Calculated properties

| Formula | Space group | System | Functional | Remark | Result | measured |
|---|---|---|---|---|---|---|
| Ba3SiO | Pm-3m, no. 221 | - | GGA-PBE | - | lattice constant a 5.399 Å; density 4.812 g/cm³; mean distance to the nearest neighbour 2.923 Å | - |
| zincite (ZnO) | - | - | HSE06@PBE | - | calculated smallest direct gap 2.525 eV | band gap 3.2 eV (wurtzite) |
| ordered Si0.625Ge0.375 | P-43m, no. 215 | -0.75% uniaxial strain parallel to [110] | r²SCAN | without LO-TO splitting | highest zone-center phonon 477 cm-1 | - |
| BiSbTe3 | - | nanosheet | GGA-PBE | - | calculated band gap 0.71 eV | - |
| KAsTe2 | P4/mbm | - | GGA-PBEsol | - | volume 31.5 Å³/atom | - |
| Cd5Zn3S4Se4 | Cm | - | GGA-PBEsol | - | volume 24.2 Å³/atom | - |
| Ba3GaPO7 | P63mc | - | GGA-PBE | - | volume 18.5 Å³/atom | - |
| AgZn2GaO4 | P2/m, no. 10 | +1.2% uniaxial strain parallel to [001] | GGA-PBEsol | - | electron effective mass 0.40 m_e | - |